Crystal; Space group; System; Functional; Remark; Result
monoclinic PtCu₃; C2/m, no. 12; neutral Cu-site vacancy (V_Cu) (site 2 of 3), 32-atom cell, Cu-rich; HSE; doubtful: it includes the strain energy of another functional's geometry; formation energy 1.27 eV
hexagonal KHBr₂; P6₃/mmc, no. 194; neutral H self-interstitial (Hᵢ), 32-atom cell, from the pure elements; r²SCAN+D3(BJ); doubtful: it includes the strain energy of another functional's geometry; formation energy 1.15 eV
Ca2PtNi3; R-3m; Ba substituting for Ca, 1 in 8; GGA-PBEsol; -; density of states within about 0.4 eV of the Fermi level 0.751 states/eV per atom
tetragonal V₂PtSi₂(100); P4/mbm, no. 127; 12.4 Å film; r²SCAN; doubtful; "mean distance to the nearest neighbour 2.417 Å; distance between the film's outermost nuclei 11.37 Å; shortest distance between two atoms 2.302 Å"
cubic Ba₂TaNbO₆; Fm3̄m, no. 225; Fe atom occupying a Ta lattice site (Fe_Ta), 1 in 4; GGA-PBEsol; -; "spin polarisation near the Fermi level -15.91 %; largest spin moment on one atom 3.334 μB"
V5RhPt4; P4/mmm; (101) surface, 10.6 Å film; AM05; -; work function 4.11 eV
monoclinic In₂B₂As₃Sb(010); Cm, no. 8; 9.3 Å film; HSE; -; calculated smallest direct gap 0.934 eV
Sc3Pt2In; P4/mmm; -; PET-OMat-S (machine-learned potential); -; "elastic constant C44 49.62 GPa; Poisson's ratio (Hill average) 0.321; longitudinal speed of sound in a polycrystal 4.128 km/s; transverse speed of sound in a polycrystal 2.118 km/s; elastic Debye temperature 261.7 K"
orthorhombic CoGa₂Al₆; Immm, no. 71; -; OFR2; -; density of states within about 0.2 eV of the Fermi level 0.252 states/eV per atom
TaNbCN; P3m1; neutral Ta vacancy (next to 3 C and 3 N), 48-atom cell, from the pure elements; r²SCAN+SOC; doubtful: it includes the strain energy of another functional's geometry; formation energy 3.38 eV
MgTaIr2; P4/mmm; neutral Ta vacancy, 32-atom cell, from the pure elements; MACE-MPA-0 (machine-learned potential); -; formation energy 2.56 eV
triclinic HMnCl₃; P1̄, no. 2; -; LDA; not the ground state; largest spin moment on one atom 4.375 μB
trigonal Sr₅Ta₂Sb₂O₁₅; P3m1, no. 156; -; MACE-MPA-0 (machine-learned potential); -; highest zone-centre vibration of the computed cell 835.7 cm⁻¹
tetragonal K₂CdSnS₄(100); I4̄, no. 82; 14.5 Å film; HSE; -; calculated smallest direct gap 2.877 eV
trigonal Hf₃TiSe₅Te₃; P3m1, no. 156; Sb atom occupying a Se lattice site (Sb_Se) (site 5 of 5), 5% Sb; TASK; -; density of states within about 0.4 eV of the Fermi level 0.211 states/eV per atom
Sc2InN3; P4/nmm; (100) surface, 9.6 Å film; TASK; -; ionization energy 3.09 eV